Computed values

crystal; symmetry; system; method; remark; intercalation voltage for one added Li atom [V]
MnCuAs; Pnma; interstitial Li; r2SCAN; may include the filling of a band; -1.04